## Co3RuSiGe (Pm)
SevenNet-0 (machine-learned potential) results
incompressibility: 187 GPa

## NiAu<sub>7</sub> (No. 225)
PET-OMat-S (machine-learned potential) results
incompressibility: 141 GPa